HSE06@PBE gives InGa2Al3N6 (Cm) a calculated largest eigenvalue gap in the neighborhood of the Fermi level of 3.374 eV and a calculated gap between the highest occupied and lowest unoccupied levels of 3.374 eV. HSE06 predicts that the (100) surface of Pb2SnTiO6 (I4/m) (11.4 Å film) has a CBM depth below vacuum of 3.56 eV. PBEsol gives orthorhombic NbPS (#71) a formation energy per atom of -0.95 eV atom⁻¹. PBEsol gives a S dopant on a N site (S_N) in B1 scandium nitride (on 1 of 16 sublattice sites) a cell parameter a of 4.510 Å, a mean dopant-site bond length (CN = 6) of 2.398 Å and a relative change in mean atomic volume of 3.062 %. HSE06@PBE gives a 2D form of rhombohedral GeO3Si (#148) (2L) a calculated direct gap E_g,dir of 4.896 eV. PBEsol predicts that a neutral native Ca interstitial (Ca_i) in tetragonal BaCa8Sr (#83) (supercell of 30 atoms) has a near-Fermi-level density of states (DOS, window half-width ≈ 0.4 eV) of 1.302 states/eV per atom. BLYP predicts that δ′-niobium nitride (10-10) (5.2 Å thick film) has a work function of 2.68 eV. As measured, NbN (phase not stated) has a work function of 3.92 eV. revPBE gives trigonal CdS2Se2Zn3 (11-20) (#156) (8.0 Å thick film) a CBM depth below vacuum of 3.79 eV. PBE+D3(BJ) gives monoclinic Se6TaY (#6) a formation energy per atom of -0.88 eV atom⁻¹. LDA predicts that monoclinic sodium antimonite (NaSbO2) (#15) (remark: doubtful: it includes the strain energy of another functional's geometry) has a formation energy per atom of -1.71 eV atom⁻¹. WC predicts that beta-cobalt (1 1 1) (8.0 Å thick film) has a near-Fermi-level density of states (DOS, window half-width ≈ 0.2 eV) of 0.808 states/eV per atom, a spin polarization P close to the Fermi level of -62.18 % and a maximum site-projected spin moment of 1.680 μB. PBEsol gives hexagonal B4TaTi (#191) a cell parameter a of 3.057 Å and a c-axis length of 6.450 Å.